Calculated properties

Crystal & Space group & Theory & Atomic volume [Å³ per atom] \\
\hline
ZnRh$_2$Ba & R$\bar{3}$m, no. 166 & PET-OMAD-S (machine-learned potential) & 23 \\